Simulation summary

At the r2SCAN level, lithium strontium lanthanum oxide (Li3Sr3La5O12) (Pm) shows an energy separation between the two highest valence bands of 0.04 eV. According to r²SCAN+rVV10, C11H12ClN3O (P-1) has an energy separation between the two highest valence bands of 0.03 eV. At the r2SCAN level, PbRbClF2 (Cmcm) shows an energy separation between the two highest valence bands of 0.00 eV. At the r²SCAN+rVV10 level, C10H8N14O10 (P-1) shows an energy separation between the two highest valence bands of 0.37 eV. At the r2SCAN level, lithium bismuth platinum oxide (LiBiPt2O4) (P4/nmm) shows an energy separation between the two highest valence bands of 0.73 eV. According to r2SCAN, sodium scandium rhodium oxide (Na3ScRh2O6) (C2/m) has an energy separation between the two highest valence bands of 0.02 eV. At the r²SCAN+rVV10 level, PbNa2At4 (Cmmm) shows an energy separation between the two highest valence bands of 0.37 eV. According to r2SCAN, CsS2IO8 (C2/m) has an energy separation between the two highest valence bands of 0.27 eV. According to r2SCAN, Na2Cd(SO4)2 (sodium cadmium sulfate) (C2/c) has an energy separation between the two highest valence bands of 0.00 eV. At the r²SCAN+rVV10 level, potassium calcium thorium sulfide (K2CaThS4) (P2/m) shows an energy separation between the two highest valence bands of 0.00 eV. According to r²SCAN+rVV10, ordered Bi2Se0.5S2.5 (C2/m) has an energy separation between the two highest valence bands of 0.19 eV. At the r2SCAN level, Ag3N5O6 (Cmc21) shows an energy separation between the two highest valence bands of 0.00 eV.